Relaxed structures from a DFT study of Te substituting for Cu at the Σ5 (210)[001] symmetric tilt grain boundary in fcc Cu; one Te atom per 0.14 nm² of boundary, pulled along its normal at 0 K with the lateral lattice held, 30-site bicrystal 3.6 Å across at its narrowest with boundaries 12 Å apart

They can include metastable forms, forms that only their symmetry keeps from distorting, and reference structures, such as a clean host or a free molecule. Many lattices were held, and may come from another functional. Learned potentials proposed many of the starting structures, and made any amorphous part.

A periodic cell (28 Cu and 2 Te atoms), relaxed in r2SCAN with the lattice held, which leaves a tensile stress of 8.8 GPa along z:
30
Lattice="3.5828 0 0 -1.7914 4.0057 0 0 0 30.6715" pbc="T T T"
Cu 1.801 1.54 2.297
Cu 1.801 3.963 3.187
Cu 0.01 2.375 3.914
Cu 1.802 0.796 4.763
Cu 1.803 3.205 5.631
Cu 0.012 1.63 6.448
Cu 1.804 0.044 7.278
Cu 1.803 2.458 8.132
Cu 0.013 0.874 8.945
Cu 0.013 3.294 9.789
Cu 1.805 1.694 10.644
Cu 0.013 0.138 11.463
Cu 0.012 2.547 12.216
Cu 1.804 0.911 13.303
Te 0.009 2.461 14.796
Cu 0.002 2.461 17.619
Cu 0.003 0.038 18.512
Cu 1.795 1.626 19.237
Cu 0.002 3.205 20.086
Cu 0.001 0.796 20.955
Cu 1.791 2.372 21.771
Cu -0.001 3.958 22.602
Cu -0.001 1.544 23.456
Cu 1.79 3.129 24.27
Cu 1.79 0.709 25.114
Cu -0.004 2.308 25.969
Cu 1.788 3.864 26.788
Cu 1.789 1.456 27.541
Cu -0.003 3.092 28.626
Te 1.791 1.54 30.119

A periodic cell (28 Cu and 2 Te atoms), relaxed in r2SCAN with the lattice held, which leaves a tensile stress of 8.9 GPa along z:
30
Lattice="3.5828 0 0 -1.7914 4.0057 0 0 0 30.857" pbc="T T T"
Cu 1.795 1.545 2.352
Cu 1.794 3.97 3.237
Cu 0.003 2.382 3.962
Cu 1.795 0.801 4.815
Cu 1.796 3.212 5.681
Cu 0.005 1.638 6.498
Cu 1.798 0.052 7.329
Cu 1.797 2.466 8.183
Cu 0.007 0.882 8.996
Cu 0.008 3.303 9.842
Cu 1.801 1.704 10.695
Cu 0.009 0.149 11.515
Cu 0.008 2.558 12.269
Cu 1.803 0.92 13.357
Te 0.011 2.468 14.845
Cu 0.008 2.463 17.775
Cu 0.009 0.038 18.661
Cu 1.8 1.628 19.387
Cu 0.009 3.207 20.239
Cu 0.007 0.798 21.106
Cu 1.798 2.372 21.923
Cu 0.006 3.958 22.754
Cu 0.006 1.544 23.608
Cu 1.796 3.128 24.421
Cu 1.796 0.708 25.266
Cu 0.002 2.307 26.12
Cu 1.794 3.862 26.94
Cu 1.795 1.454 27.693
Cu 0.001 3.092 28.782
Te 1.794 1.543 30.267
